Simulation summary

With HSE03, we obtain for BaAgCuAs2 in P4/nmm a density of states within about 0.4 eV of the Fermi level of 0.317 states/eV per atom.

Calculations on In2CrTeO8 in Cmmm with r2SCAN+rVV10 yield a largest spin moment on one atom of 1.826 μB.

With PBEsol, we obtain for a bismuth-on-antimony substitution in Pd2InSb in P-6m2 (1 in 8) a density of states within about 0.4 eV of the Fermi level of 0.470 states/eV per atom.

Calculations on Mg2CuGaSe4 in I-42m with r2SCAN yield a lattice constant a of 5.778 Å and a lattice constant c of 11.51 Å.

With HISS, we obtain for a (110)-oriented surface of Zr3Fe2Ir in P4/mmm (4.5 Å film) a work function of 3.93 eV.

Calculations on a tantalum-on-tungsten substitution (site 1 of 4) in ordered WS0.25Te1.75 in P1 (1 in 8) with rVV10 (remark: doubtful: it relaxed to a cell whose proportions differ from the given one's by over 8%) yield a substitution energy of -0.88 eV.

With r2SCAN, we obtain for ordered GaAs0.25Sb0.75 in P-4m2 a lattice constant a of 4.262 Å and a lattice constant c of 12.00 Å.

With HSE03, we obtain for a (11-20)-oriented surface of ordered In0.5GaAl0.5O3 in R-3 (10.3 Å film) (remark: doubtful: it includes the strain energy of another functional's geometry) a surface energy of 1.24 J/m2.

Calculations on Co4NiAl5 in P4/mmm with r2SCAN yield a density of states within about 0.2 eV of the Fermi level of 0.499 states/eV per atom.

With PET-OMat-S (machine-learned potential), we obtain for a manganese-on-chromium substitution in VCr4Al in F-43m (1 in 16) a substitution energy of -0.25 eV.

With r2SCAN, we obtain for a (11-20)-oriented surface of RbNdO2 in R-3m (3.6 Å film) a net moment of 0.75 μB/atom.

Calculations on a bromine-on-tellurium substitution in Pb3S2Te in P-1 (1 in 4) with SCAN+rVV10 (remark: doubtful: it includes the strain energy of another functional's geometry) yield a substitution energy of -0.60 eV.

Calculations on a (010)-oriented surface of Co3Si in Cmcm (3.7 Å film) with PBEsol yield a work function of 4.86 eV.

Calculations on a (0001) film of Rh2Ni3 (about 10 Å thick ({111} on the underlying cubic axes)) with LDA yield a density of states within about 0.2 eV of the Fermi level of 2.155 states/eV per atom, a spin polarisation near the Fermi level of -17.65 % and a largest spin moment on one atom of 0.568 μB.

Calculations on the (11-20) surface of MnFe2Co in P-6m2 (6.1 Å film) with PBEsol (remark: doubtful) yield a mean distance to the nearest neighbour of 2.339 Å, a distance between the film's outermost nuclei of 4.922 Å and a shortest distance between two atoms of 2.285 Å.

With rSCAN, we obtain for CdHg2S3 in Cmc21 a calculated smallest direct gap of 0.420 eV.

Calculations on a gold-on-niobium substitution in D022 NbAl3 in I4/mmm (1 in 9) with r2SCAN yield a lattice constant a of 3.867 Å, a lattice constant c of 8.477 Å, a mean distance from the doped site to its 12 nearest neighbours of 2.842 Å and a change in volume per atom of 0.533 %.

With MACE-MPA-0 (machine-learned potential), we obtain for N substituting for C in RbAgC2 in P4/mmm (1 in 16) a substitution energy of -1.75 eV.

Calculations on a neutral titanium monovacancy (next to 12 Fe, 1 Pt and 3 Ti) in Ti3Fe8Pt in P3m1 (36-atom cell) with r2SCAN (remark: doubtful) yield a mean outward shift of the defect site's first shell of neighbours of -0.023 Å and a largest shift of a host atom of 0.107 Å.

With LDA, we obtain for a sheet of CaBiBS4 in C2/m (2 layers) a mean electron mass of 0.37 m_e.

With r2SCAN, we obtain for a (11-20)-oriented surface of FePd3 in R-3m (8.2 Å film) a net moment of 1.05 μB/atom.

Calculations on VCo2B4 in Immm with r2SCAN+rVV10 yield a calculated band gap of 0.00 eV.

With r2SCAN+rVV10, we obtain for a calcium-on-barium substitution in Ba2SrMgO in P4/mmm (1 in 12) a density of states within about 0.4 eV of the Fermi level of 0.726 states/eV per atom.

With MACE-MPA-0 (machine-learned potential), we obtain for SrCaTi2O6 in I-42m (remark: doubtful: the cell and its end members may not have kept one structure) an energy of mixing from CaTiO3 and SrTiO3 in the I4/mcm structure of 5.661 meV/atom.

With r2SCAN+SOC, we obtain for a neutral rhodium monovacancy (site 2 of 2) in ScZrRh6 in P4/mmm (32-atom cell) a density of states within about 0.4 eV of the Fermi level of 0.897 states/eV per atom.

Calculations on a (110)-oriented surface of Au2Ag7Ga2 in C2/m (4.6 Å film) with HSE06 (remark: doubtful) yield a work function of 4.25 eV.

Calculations on a (111)-oriented surface of L12 USn3 (5.2 Å film) with PBEsol (remark: not the ground state) yield a mean distance to the nearest neighbour of 3.188 Å, a distance between the film's outermost nuclei of 2.854 Å and a shortest distance between two atoms of 3.177 Å.

Calculations on a neutral Ga-on-P antisite (next to 2 Ga and 2 In) in In5GaP2Sb4 in Pmm2 (24-atom cell, from the pure elements) with HSE06 (remark: doubtful: it includes the strain energy of another functional's geometry) yield a defect formation energy of 1.52 eV.

Calculations on Au3Ag2In2 in P-1 with PBEsol (remark: doubtful: it relaxed to a cell whose proportions differ from the given one's by over 8%) yield a volume of 18.1 Å³/atom.

Calculations on Zr2Zn2GaAl in P-6m2 with r2SCAN yield a calculated band gap of 0.00 eV.

With LDA, we obtain for an aluminum-on-zinc substitution in Ti2RuZn in P4/mmm (1 in 8) (remark: doubtful: it includes the strain energy of another functional's geometry) a substitution energy of -0.27 eV.

Calculations on the (11-20) surface of RbAmO2F2 in R-3m (8.5 Å film) with LDA+U yield an electron affinity of 3.63 eV.